Calculated properties

Within scalar-relativistic PBE0, the Si–W pair (neutral atoms, isolated) (lowest state found, referenced to the free atoms) (remark: not checked against measurements; lacks spin-orbit coupling, which matters here) is found to have a two-body interaction energy at 0.9 Å separation of 185.5 eV, a two-body interaction energy at 1 Å separation of 117.7 eV, a two-body interaction energy at 1.1 Å separation of 74.56 eV, a two-body interaction energy at 1.2 Å separation of 47.71 eV, a two-body interaction energy at 1.3 Å separation of 30.12 eV and a two-body interaction energy at 1.4 Å separation of 18.54 eV. Within LC-ωPBE-D3(BJ)/SMD//B3LYP-D4, aqueous-phase scission of the gallium–phosphorus bond in Ga(OH)₂(H₂O)-PH₂ (a molecular model for GaP) by HF (extra explicit waters: 6, etchant: 1 M, path: new group binds to the metal first) (remark: this method missed its lab check; in ωB97M-V/SMD it lies below a neighboring minimum, so is no barrier from that side; includes the metal's uptake of water; the metal may hold too few waters) is found to have a ΔG‡ for Ga-P bond cleavage via TS3 measured from the separated reactants at 25 °C of -13.9 kJ mol⁻¹. The yttrium-carbon pair (Y(Hf)–C(O)) in monoclinic hafnium dioxide (space group P2₁/c, No. 14) (charge +3, at a 3-fold site of O, C1 symmetry, local vibrational mode: the 2nd highest of 2) was studied in HSE06 at r2SCAN's lattice (remark: its lab check passed, but had no case like this), where its wave number within the harmonic approximation equals 1350 cm⁻¹. Within DFT-HSE06, F on O's site in amorphous Ga-Zn oxide (Ga:Zn = 1:5) (at an O site originally bonded to Zn at 1.88 Å, Zn at 1.90 Å, Ga at 1.98 Å) (remark: a learned potential made the glass; not checked against measurements; one site in one model) is found to have a ΔE_rxn of O vacancy filling (½F₂ reference, charge 0 → +1, EF = EC, negative when favored) of -4.01 eV and a ΔE_rxn of O vacancy filling (½F₂ reference, charge +2 → +1, EF = EC, negative when favored) of -4.72 eV. the gas-phase reaction YCl2Br → YCl2 + Br was studied in ωB97M(2)//PBE0-D3(BJ) (remark: not checked against measurements), where its reaction enthalpy for bond cleavage at 298 K equals 444.5 kJ mol⁻¹. Within r2SCAN+rVV10, the reaction Hf(NH3)* + NH3(g) → Hf(NH3)2* at a top Hf atom (originally bonded to already come out onto the surface, 6.3 Å from its site, and has 6 F) on fluorinated monoclinic HfO2(-111), with 18.3 F per nm² (in a rebuilt form of the surface, 1.31 nm² cell) (remark: not checked against measurements; the surface has many rebuilt forms, and lower ones may exist; the surface is metastable, as it has a lower form) is found to have a ΔE_uptake of the ligand of -1.55 eV. Within DFT (LDA), tetragonal (P42/nmc) HfO2 with Nd on 6.25% of the cation sites and compensating vacancies on 1.56% of the O sites (clamped to the polar phase's (111) plane at +2% biaxial strain, in its own lowest orientation, one quasi-random Hf30Nd2O63 cell) (remark: the same calculation in r2SCAN+rVV10 missed its lab check; the tetragonal cell is distorted, and is tetragonal only on average) is found to have a tr(ε^S)/3 (static, relative) of 29.4, a static εzz at fixed strain, z along the film normal and the fourfold axis at about 55° to z of 23.8, a lowest principal clamped static permittivity ε^S of 22.3, an intermediate principal value of the clamped static dielectric tensor of 28.5 and a maximum principal value of the clamped static dielectric tensor (constant strain) of 37.6. Within r2SCAN+rVV10, Sn(NMe2)4 adsorbed on bare NiSi(010), in the setting Pnma, whose b is the shortest axis (coverage 0.44 per nm², reacted: split into SnC6H18N3 (on Ni and Si) and C2H6N (on Si), 1 Sn-N bond opened) (remark: not checked against measurements; the thin slab distorts; the surface is metastable, as it has a lower form; other products may be lower) is found to have an adsorption energy of the reacted state relative to the gas-phase molecule (negative if exothermic) of -5.66 eV. Ge3 Li1 Sr2 (space group Fddd, No. 70) (structure optimized with r2SCAN, axes chosen so that c > b > a) was studied in r2SCAN + Boltzmann transport with a constant mean free path (remark: not checked against measurements; its Fermi surface is small, so slight doping could change this greatly), where its transverse orbital magnetoresistance ratio averaged over three axes for field times mean free path of 100 T nm equals 3.5 %, its transverse orbital magnetoresistance ratio averaged over three axes for field times mean free path of 1000 T nm equals 130 %, its longitudinal orbital MR (three-axis average, field × mean free path = 100 T nm) equals 1.4 % and its longitudinal orbital MR (three-axis average, field × mean free path = 1000 T nm) equals 15 %. an adlayer of CoCp on Si-terminated CoSi2(111) (surface cell area 1.49 nm²) was studied in RPBE//rev-vdW-DF2 (remark: not checked against measurements), where its average formation energy per adsorbed species at 4.7 per square nanometre, referred to solid cobalt and the gases CH₄ and H₂ equals 7.20 eV. Within r2SCAN-D4//PBE0-D3(BJ), the gas-phase reaction MoCl4(PMe3)2 + SiH4 → MoHCl3(PMe3)2 + SiH3Cl (remark: not checked against measurements; oxidative addition wasn't searched) is found to have a ΔH‡ (298 K), one step, relative to separated reactants of 139.3 kJ mol⁻¹. Titanium substituting for lanthanum (Ti(La)) in A-lanthanum(III) oxide (global-minimum configuration found for each charge state) was studied in DD-r2SCAN (remark: not checked against measurements), where its lowest principal value of the force dipole tensor at defect charge q = +1, Fermi level at the top of the valence band (positive when it dilates the crystal) equals -7.7 eV, its elastic dipole tensor, middle principal component, q = +1, EF at VBM, positive if the defect expands the lattice equals -7.7 eV and its maximum eigenvalue of the elastic dipole tensor Pij for q = +1 and EF = E_VBM (positive = expansive) equals 3.0 eV. Within DFT-r2SCAN, Ca substituting for Al at the (10-14) twin boundary in corundum Al2O3 (substituting for Al 2.9 Å from the boundary plane, charge -1, one solute atom per 0.67 nm²) (remark: not checked against measurements; no finite-size charge correction; the two grains differ in potential) is found to have an impurity segregation energy with respect to a substitutional lattice site in bulk Al₂O₃ (negative if bound) of -1.15 eV. Within optB88-vdW//rev-vdW-DF2, NH on the (111) surface of copper (remark: the same calculation in rev-vdW-DF2 missed its lab check) is found to have an E_form using NH₃ gas and H₂ gas as references of 0.66 eV. One He atom in OSG (SiCOH) with a Si-CH₂-Si to Si-O-Si ratio of 1:3 (Si₃₂C₁₆O₄₈H₃₂ cell) (most favorable site in one cell, center to nearest glass atom 2.35 Å before insertion, shortest contact after insertion 2.42 Å for He–H, no thermal motion) was studied in r2SCAN+rVV10 (remark: the glass is a bond-switching model), where its maximum guest harmonic frequency in the frozen-host approximation equals 180 cm⁻¹, its 2nd highest harmonic normal-mode frequency of the gas species with the glass network fixed equals 110 cm⁻¹ and its 3rd highest harmonic eigenfrequency of the guest with the glass immobilised equals 80 cm⁻¹. a substrate-free ZrO₂ film 5 cation layers thick, cut parallel to the (101) plane of the tetragonal P42/nmc crystal (indices referred to a 3.6 × 3.6 × 5.2 Å cell, 4 O adsorbed as peroxide per 45 Å² surface cell on each side) was studied in r2SCAN+rVV10 (remark: not checked against measurements), where its effective coordination number in cation layer 1, counted from the surface with the higher vacuum level equals 7.5, its effective coordination number in cation layer 2, counted from the surface with the higher vacuum level equals 6.2, its effective coordination number in cation layer 3, counted from the surface with the higher vacuum level equals 6.5, its effective coordination number in cation layer 4, counted from the surface with the higher vacuum level equals 6.1 and its effective coordination number in cation layer 5, counted from the surface with the higher vacuum level equals 7.6.